Simulation summary

CaScPd2Ga2 (space group P-3m1) by DFT-r2SCAN → reflectivity for light of wavelength 450 nm 47 %, reflectivity for light of wavelength 550 nm 53 %, reflectivity for light of wavelength 633 nm 63 %, reflectivity for light of wavelength 650 nm 63 %